PBE gives SrLaCuO$_4$ (I4mm, tetragonal) a largest site-resolved magnetic moment of 0.46 μ_B, a magnetization of 0.00 T, a Fermi-level spin polarization magnitude of 0.0 % and a magnetic energy difference ΔE = E$_{other}$ − E$_{FM}$ (lowest-energy other order) of -27 meV per magnetic atom. r2SCAN predicts that RbY2SbO5 (Fmmm) has a D$_{calc}$ of 4.99 g/cm^3, an energy relative to competing phases of 236 meV/atom and an E$_{coh}$ of 5.52 eV atom⁻¹. r2SCAN gives potassium pyrocarbonate (C2, monoclinic) a calculated band gap of 5.91 eV. r2SCAN predicts that NdPd₂Ag₅ (I4/mmm, #139) (remark: 4f moments left out) has a magnetization M of 0.00 μB/atom.